Task: estimate the r²SCAN on HSE06 geometries result for the vacancy-C pair (V_B–C_B) in h-BN (No. 194) (at the measured lattice, charge -1, spin 1/2, about Cs symmetry, nucleus: B with 3 N at 1.39 to 1.50 Å, 1.39 Å from the atom with the most spin).
Answer: ¹¹B quadrupolar coupling constant C_Q 3.28 MHz and N↑ − N↓ in the atom's Voronoi cell 0.007 electrons